According to WC, indium gold antimonide (InAu$_{2}$Sb) (space group #38) has an electronic DOS in a window of about ±0.4 eV centered on the Fermi energy of 0.387 states/eV per atom.
At the DFT-PBEsol level, TaWRh$_{4}$Ni$_{2}$ intermetallic (space group #8) ((2,2) superlattice) shows an electronic DOS in a window of about ±0.4 eV centered on the Fermi energy of 0.646 states/eV per atom.
According to LAK, MgCoPtIn intermetallic (space group #123) ((1,1) superlattice) has an electronic DOS in a window of about ±0.4 eV centered on the Fermi energy of 0.449 states/eV per atom.
According to DFT-r2SCAN, ordered CuAsSe$_{0.5}$S$_{0.5}$ (space group #14) ((2,2) superlattice) has an electronic DOS in a window of about ±0.4 eV centered on the Fermi energy of 0.096 states/eV per atom.
At the DFT-r2SCAN level, ZrScCu2Si2 (space group Pmn21) (2 + 2 superlattice) shows an electronic DOS in a window of about ±0.4 eV centered on the Fermi energy of 0.423 states/eV per atom.
According to SOGGA11, nickel zinc germanide (Ni$_{2}$Zn$_{2}$Ge) (space group #164) has an electronic DOS in a window of about ±0.4 eV centered on the Fermi energy of 0.472 states/eV per atom.
At the r²SCAN+D3(BJ) level, NbSeS (space group #156) ((3,3) superlattice) shows an electronic DOS in a window of about ±0.4 eV centered on the Fermi energy of 0.527 states/eV per atom.
According to SCAN, antiperovskite InSc$_{3}$C has an electronic DOS in a window of about ±0.4 eV centered on the Fermi energy of 0.227 states/eV per atom.